First-principles data

[r²SCAN] tetragonal La3Ga2 (space group I4/mmm): volume = 28 Å³/atom
[r2SCAN-L] marcasite-type ruthenium dinitride, 9 GPa: volume = 9 Å³/atom
[r²SCAN] monoclinic KMgCuSe2 (space group P2/c): hole mass (harmonic mean over directions) = 1.254 m_e
[r²SCAN] cubic Mo6PtIr (space group Pm-3): volume = 15 Å³/atom